Q: What does r²SCAN give for YAu2Zn [Fm-3m]?
A: The R(450 nm) is 51 %, the R(550 nm) is 72 %, the R(633 nm) is 78 % and the R(650 nm) is 79 %.

Task: estimate the r²SCAN result for SrPdCuGa2 [P4/nmm].
Answer: R(450 nm) 60 %, R(550 nm) 71 %, R(633 nm) 76 % and R(650 nm) 76 %

Task: estimate the r²SCAN result for ScPd12Bi3 [P4/mmm].
Answer: R(450 nm) 60 %, R(550 nm) 63 %, R(633 nm) 63 % and R(650 nm) 62 %

Q: What does r²SCAN give for SrZnAl3 [Cmcm]?
A: The R(450 nm) is 60 %, the R(550 nm) is 56 %, the R(633 nm) is 58 % and the R(650 nm) is 58 %.

Q: What does r²SCAN give for Ir2FeAl [P4/mmm]?
A: The R(450 nm) is 52 %, the R(550 nm) is 56 %, the R(633 nm) is 56 % and the R(650 nm) is 55 %.

Task: estimate the r²SCAN result for Sc4Rh5In [P4/mmm].
Answer: R(450 nm) 32 %, R(550 nm) 43 %, R(633 nm) 54 % and R(650 nm) 55 %

Task: estimate the r²SCAN result for Ba2Au2Zn15 [R-3m].
Answer: R(450 nm) 70 %, R(550 nm) 71 %, R(633 nm) 68 % and R(650 nm) 68 %

Task: estimate the r²SCAN result for CaCuAl3 [Pnma].
Answer: R(450 nm) 66 %, R(550 nm) 63 %, R(633 nm) 60 % and R(650 nm) 60 %

Q: What does r²SCAN give for Sr2RhPt3 [R-3m]?
A: The R(450 nm) is 53 %, the R(550 nm) is 61 %, the R(633 nm) is 65 % and the R(650 nm) is 66 %.

Q: What does r2SCAN+rVV10 give for MnH2Te2 [C2/m]?
A: The R(450 nm) is 26 %, the R(550 nm) is 41 %, the R(633 nm) is 32 % and the R(650 nm) is 32 %.

Q: What does r²SCAN give for La2Pd3PtGa2 [P3m1]?
A: The R(450 nm) is 40 %, the R(550 nm) is 39 %, the R(633 nm) is 49 % and the R(650 nm) is 53 %.

Q: What does r²SCAN give for LaPd6Sn [P4/mmm]?
A: The R(450 nm) is 54 %, the R(550 nm) is 53 %, the R(633 nm) is 58 % and the R(650 nm) is 59 %.

Q: What does r²SCAN give for Au4Zn8Ga [Pmm2]?
A: The R(450 nm) is 65 %, the R(550 nm) is 74 %, the R(633 nm) is 73 % and the R(650 nm) is 73 %.

Q: What does r²SCAN give for Sc4GaTeSe2 [P2/m]?
A: The R(450 nm) is 33 %, the R(550 nm) is 36 %, the R(633 nm) is 42 % and the R(650 nm) is 42 %.

Task: estimate the r²SCAN result for Sr2MgAg2Zn [Ibam].
Answer: R(450 nm) 73 %, R(550 nm) 73 %, R(633 nm) 71 % and R(650 nm) 71 %

Q: What does r²SCAN give for NbNi9Si2 [P4/mmm]?
A: The R(450 nm) is 58 %, the R(550 nm) is 62 %, the R(633 nm) is 63 % and the R(650 nm) is 64 %.